Ru(0001)-(1×1)-H with H in all fcc hollows, Cl atom (bonded to Ga; one of 3 alike) of intact adsorbed GaCl3, coverage 0.99 per nm² by r2SCAN ΔSCF on r2SCAN+rVV10 geometries (remark: its lab check passed, but had no case like this) => Cl 2p3/2 BE (vs. E<sub>F</sub>, one-point calibration to experiment) 197.57 eV
bare monoclinic ZrO2(-111), Cl atom (in Cl3Ge; bonded to Ge) of reacted GeCl4 (split into Cl3Ge (on O and Zr) and Cl (on Zr)), coverage 0.75 per nm² by PBEsol ΔSCF on r2SCAN+rVV10 geometries (remark: its lab check passed, but had no case like this; other products may be lower) => Cl 2p3/2 BE (vs. E<sub>vac</sub> of the adsorbate-free surface, one-point calibration to experiment) 205.44 eV
Si(100)-(2×1), with one H on each dimer atom, Cl atom (bonded to Si of the surface) of adsorbed atomic Cl, coverage 0.85 per nm² by PBEsol ΔSCF on r2SCAN+rVV10 geometries (remark: its lab check passed, but had no case like this; a bond of the surface opens) => Cl 2p3/2 BE (vs. E<sub>vac</sub> of the adsorbate-free surface, one-point calibration to experiment) 203.92 eV
bare TiN (100) substrate, Cl atom (in Cl3Si; bonded to Si, and to Ti of the surface; one of 2 alike) of the adsorbed product of the step SiCl3* → SiCl2* + Cl* (earlier: Si2Cl6 dissociates at its bond to SiCl3; SiCl3 = trichlorosilyl), coverage 0.86 per nm² by PBEsol ΔSCF on r2SCAN+rVV10 geometries (remark: its lab check passed, but had no case like this; the program warned about the relaxation's electronic state; the product may have lower forms) => Cl 2p3/2 BE (vs. E<sub>F</sub>, one-point calibration to experiment) 199.68 eV
hydroxylated monoclinic HfO<sub>2</sub> (001) facet with 7.6 μ-OH groups per nm², Cl atom (bonded to Hf, and to Hf of the surface; accepting an H bond from O) of intact adsorbed HfCl4, coverage 0.95 per nm² by HSE06 ΔSCF on r2SCAN+rVV10 geometries (remark: its lab check passed, but had no case like this; partly dissociated, with a bond stretched by over 18%) => Cl 2p3/2 BE (vs. E<sub>vac</sub> of the adsorbate-free surface, one-point calibration to experiment) 203.91 eV
clean W(110), Cl atom (in BCl2; bonded to B, and to W of the surface) of the adsorbed product of the step BCl3 → BCl2* + Cl*, coverage 0.88 per nm² by r2SCAN ΔSCF on r2SCAN+rVV10 geometries (remark: its lab check passed, but had no case like this; the product may have lower forms) => Cl 2p3/2 BE (vs. E<sub>F</sub>, one-point calibration to experiment) 199.20 eV